DFT results

Formula; Space group; Functional; Mean distance between the molybdenum site and the 8 closest atoms [Å]
Ta2Re4Mo; C2/m; r2SCAN; 2.727